Calculated properties

formula, system, method, remark, result
V_O + S near the interface of a-Al2O3 on a-InGaZnO4, 2.4 angstroms inside the InGaZnO4 (amorphous) from interface 1, TASK, one site in one model; a metastable level in HSE06; the glass itself may hold the carrier; includes a wider rearrangement of the stack; the same calculation in HSE06 missed its lab check, "Et − Ev (+4/+3), a-InGaZnO4 1.91 eV; Et − Ev (+2/+1), a-InGaZnO4 1.65 eV"
V_O + S near the interface of a-SiO2 on a-InGaZnO4, 0.8 angstroms inside the InGaZnO4 (amorphous) from interface 1, HISS, one site in one model; includes a wider rearrangement of the stack; an unsure charge correction; the same calculation in HSE06 missed its lab check, "Et − Ev (+4/+2), a-InGaZnO4 2.19 eV"